Calculated properties

Formula  Case  Method  Remark  log10 of the rate constant (s⁻¹) for reaction from the adsorbed state at 300 °C  log10 of the rate constant (s⁻¹) for reaction from the adsorbed state at 400 °C
OH-terminated α-cristobalite SiO2(101) with 4.9 OH nm⁻² as single silanols  reaction O-Si(OMe)3* + H2O → O-Si(OH)(OMe)2* + MeOH (co-reactant's ligand exchange; following O-H* + Si(OMe)4 → O-Si(OMe)3* + MeOH; the grafted Si is bonded to one O of the surface), 1.63 nm² cell  transition-state theory on HSE06-D3(BJ)//r2SCAN+rVV10 with a CCSD(T) cluster correction  r2SCAN+rVV10 missed its lab check on barriers; a higher saddle may lie on the way  -1.4  0.4